Computed values

CuInSe3Zr [P2_1/m, No. 11] by HSE06 → calculated lowest direct band-gap energy E_dir 0.815 eV, directionally averaged hole effective mass (harmonic mean) 0.354 mₑ
B6HfZr2 [P6/mmm, No. 191] by PBEsol → bulk modulus 254 GPa
BaPd [R-3m] by r2SCAN → formation energy -0.53 eV/atom
As2Nb3P2Ta [Cm, No. 8] by r2SCAN → cell volume per atom 16.7 Å³ per atom
Sr3Fe2O5 [Immm], at 6 GPa by r2SCAN → cell volume per atom 13.6 Å³ per atom
AlGa2In2Sb5 [R3m, No. 160] by PBEsol → lowest zone-center optical phonon frequency (negative if imaginary) 26.45 cm⁻¹
AsCa2Cs2Sb [P4mm, No. 99] by PBEsol → formation energy -0.85 eV/atom
Al2CoNi [P4/mmm, No. 123] by OFR2 → net spin moment 0.23 μ_B/atom